Cl_i defect in amorphous In-Zn oxide, cation ratio In:Zn = 1:1 (at a site where it rests at charge -1 as a chloride ion, with Cl bonded to Zn at 2.33 Å, Zn at 2.48 Å, Zn at 2.48 Å, In at 2.90 Å, Fermi level at the conduction band minimum, against ½Cl2) was studied in HSE06 (relaxed in HSE06) (remark: a learned potential made the glass; not checked against measurements; one site in one model; includes a lasting rearrangement of the glass), where its E_form, charge state -1 equals -0.06 eV.
Within ωB97M(2)//PBE0-D3(BJ), the gas-phase reaction CuO → Cu + O (remark: not checked against measurements) is found to have an enthalpy change for the reaction at 298 K of 283.6 kJ/mol.
Within transition-state theory on rev-vdW-DF2//r2SCAN+rVV10, tetrakis(dimethylamido)zirconium adsorbed on bare TiN(100) (1.16 nm² cell) (remark: not checked against measurements) is found to have an Arrhenius activation energy for molecular desorption (250 °C) of 2.56 eV, a log10 of the molecular desorption rate constant in s⁻¹ at 150 °C of -6.6, a log10 of the molecular desorption rate constant in s⁻¹ at 250 °C of -0.8, a log10 of the molecular desorption rate constant in s⁻¹ at 350 °C of 3.2 and a log10 of the molecular desorption rate constant in s⁻¹ at 450 °C of 6.0.
Within r2SCAN meta-GGA, an O atom (bonded to 2 In and 1 Zn; 3.93 Å from the defect) at interstitial H (charge -1; as a hydroxyl; nearest metals Zn at 2.5 Å, Zn at 2.5 Å, Ga at 2.7 Å, In at 2.9 Å and Ga at 3.0 Å) in amorphous InGaZnO4 (remark: such values missed their lab check; a learned potential made the glass; it may ionize in a larger cell; metals trap two of the electrons, and in HSE06 such forms are almost never as stable as charge +1) is found to have a ¹⁷O quadrupole coupling constant (C_Q) of 4.88 MHz and an electric field gradient asymmetry parameter of 0.59.
Within r2SCAN+rVV10, lone palladium atom on a free-standing one-layer 1H-MoS2 membrane with one missing S atom in the top face (as-landed position, atom supplied from below) (remark: this method missed its lab check) is found to have a height above the mid-plane of the sheet of -2.81 Å.
Within r2SCAN+rVV10 on rescaled PBEsol geometries, the [001] step on the (110) surface of MoSi2 (C11b structure, unreconstructed, one layer high, from the vicinal (320) surface with terraces 11.3 Å wide) (remark: this method missed its lab check) is found to have an E_step per period along the step of 1221 meV and a step energy per unit length of 156.3 meV/Å.
wurtzite GaN alloyed with Zn and Hf at 8.33% and 8.33% of the cation sites, respectively (fully relaxed, single Ga40Zn4Hf4N48 SQS) was studied in r2SCAN+rVV10, where its effective coordination number of N equals 4.0 and its d_mean(N), bond length equals 1.961 Å.
Within r2SCAN on r2SCAN+rVV10 geometries, a surface Ir atom (bonded to 9 Ir, and to C of the adsorbate; 0.1 Å above the adsorbate-free surface's top heavy atom; one of 2 alike) beside intact adsorbed RuCp2 on bare Ir(111) slab (adsorbed at a surface density of 0.98 × 10¹⁴ per cm²) (remark: partly dissociated, with a bond stretched by over 18%; at best metastable, as a reacted form is lower) is found to have a ground-state Bader charge of Ir of 0.08 e and a Q_Bader of Ir (final state, incl. core-hole charge) of -0.10 e.
Within r2SCAN meta-GGA, B on Si's site next to Mg on Si's site in alpha-quartz SiO2 (P3221) (charge 0, C1 symmetry, local vibrational mode: the 2nd highest of 4) (remark: its lab check passed, but had no case like this) is found to have a mode frequency (harmonic) of 1332 1/cm and a harmonic LVM frequency for ¹⁰B instead of ¹¹B at the defect B site of 1366 1/cm.
Within r2SCAN+rVV10, freestanding monolayer h-BN with Al substituted at the B site (remark: depends on the cell's size; a lower bound, as the guest's own compounds aren't counted; not checked against measurements) is found to have a formation energy of the neutral defect, B-rich, relative to face-centred cubic Al of 2.61 eV and a formation energy of the neutral defect, N-rich, relative to face-centred cubic Al of -0.08 eV.
the first activated complex in the rupture of the Si–N bond of Si(NHSiH3)(NH2)2–NH2 (a cluster mimicking silicon nitride) by HF2⁻ in aqueous medium (3 further explicit waters, etchant at 1 mol/L, associative path; at this point: Si-F forms) was studied in ωB97M-V/SMD//B3LYP-D4, where its Wiberg bond index of the Si–N bond to the leaving group equals 0.54, its charge of the central Si in Knizia's intrinsic atomic orbital scheme equals 1.75 e, its IAO charge on the leaving N equals -0.80 e and its Wiberg bond index of the forming Si–F bond equals 0.13.
Ni replacing Ru at the peak of the γ-surface path for a 1/3[1-100] displacement on (0001) in Ru (#194) was studied in PBEsol on r2SCAN geometries (remark: not checked against measurements; the reference site may not be converged), where its ΔE_seg (site adjacent to the fault plane, nearest position, negative = segregation favored) equals -0.343 eV.
Within GGA-PBEsol, hexagonal wurtzite Zn0.67Mg0.33O having Na on 4.17% of its cation sites and compensating vacancies on 2.08% of its O sites (no applied stress, one SQS realization with cell contents Zn30Mg16Na2O47, uniformly poled (one domain)) (remark: not checked against measurements) is found to have a piezoelectric stress constant e33 of 1.46 C/m2, a piezoelectric stress constant e31 of -0.58 C/m2, a piezoelectric stress constant e15 of -0.44 C/m2 and an e31,f piezoelectric coefficient of a substrate-clamped film of -1.40 C/m2.
the reaction Ru(acac)2(CO)2* → Ru(acac)(CO)2* + acac* on Ru/Si-terminated CsCl-type RuSi(110) (acac: acetylacetonate) was studied in optB88-vdW//rev-vdW-DF2 (remark: this method puts whole depositions too far uphill), where its reaction energy for separately adsorbed reactants and products equals -1.54 eV.
Within ωB97M-V/SMD//B3LYP-D4, Si–O bond cleavage in Si(OSiH3)3-OH (SiO2 cluster model) by HF with H3PO4 in aqueous solution (3 extra explicit H2O, [preassociated etchant] = 1 M, associative mechanism) (remark: this method missed its lab check; the change with temperature is unreliable) is found to have an effective activation Gibbs energy at 80 °C (maximum rise above the lowest preceding minimum, reactants included) of 66.5 kJ/mol, a log10(k_Eyring/s⁻¹) per bond at 80 °C with 1 mol/L pre-associated etchant of 3.0, an effective activation Gibbs energy at 160 °C (maximum rise above the lowest preceding minimum, reactants included) of 84.0 kJ/mol and a log10(k_Eyring/s⁻¹) per bond at 160 °C with 1 mol/L pre-associated etchant of 2.8.
Within binary-encounter-Bethe (BEB) theory on Hartree-Fock orbitals with an ωB97M-V threshold, gaseous SeF (name: selenium monofluoride) (remark: not checked against measurements) is found to have an electron-impact TICS at 70 eV of 4.60 Å², an electron-impact TICS at 100 eV of 4.52 Å², an electron-impact TICS at 200 eV of 3.67 Å², an electron-impact TICS at 500 eV of 2.21 Å² and an electron-impact TICS at 1000 eV of 1.35 Å².